Simulation summary

- atomic N on the Si-terminated MnP-type RhSi(011) surface, axes b < a < c, the most weakly bound atom of an adsorbed layer of 10.1 N atoms/nm² (8 per cell), with the others left on the surface, most stable site: rev-vdW-DF2 (remark: metastable, as a structure with a displaced host atom lies over 1 eV lower) lowest of the three N normal-mode frequencies in a rigid host 405 cm⁻¹, middle of the three vibrational frequencies of N (host atoms fixed) 453 cm⁻¹, ν_max(N) (highest of 3 modes, fixed host) 713 cm⁻¹
- an extra N atom in amorphous W64B20N16, in one cell, at the most stable site, with nearby atoms W 2.00, W 2.05, W 2.12, W 2.13, W 2.23 Å away: DFT (r2SCAN) (remark: a learned potential made the glass) lowest of the three normal-mode frequencies of nitrogen in a rigid host 510 cm⁻¹, N vibrational frequency (host atoms fixed, middle of three modes) 573 cm⁻¹, nitrogen vibrational wavenumber in the fixed host (highest of three modes) 665 cm⁻¹
- saddle-point configuration for an inward N hop at the (Si,Ti)-terminated Ti₅Si₃(0001) surface, Γ_N = 10.4 nm⁻² (5 atoms per cell), only the most weakly bound adatom displaced, between the most stable site 0–2.15 Å deep and the most stable site 2.15–4.3 Å deep: rev-vdW-DF2 N local-mode frequency, lower of two normal to the migration path, host frozen 276 cm⁻¹, N vib. freq. (fixed host, higher of 2 modes ⊥ to path) 742 cm⁻¹
- N absorbed interstitially just under the (10-11) surface of Ru, 10.6 N/nm² adlayer (7 per cell), weakest-bound atom placed in its most stable position 2.15 to 4.3 Å beneath the surface, all others adsorbed: rev-vdW-DF2 lowest of the three N normal-mode frequencies in a rigid host 430 cm⁻¹, middle of the three vibrational frequencies of N (host atoms fixed) 514 cm⁻¹, ν_max(N) (highest of 3 modes, fixed host) 530 cm⁻¹
- interstitial N atom just below the stepped (211) surface of rhodium, areal nitrogen concentration 1.4 nm⁻², lowest-energy configuration with the atom in the first 2.15 Å below the surface: rev-vdW-DF2 lowest of the three N normal-mode frequencies in a rigid host 433 cm⁻¹, middle of the three vibrational frequencies of N (host atoms fixed) 477 cm⁻¹, ν_max(N) (highest of 3 modes, fixed host) 767 cm⁻¹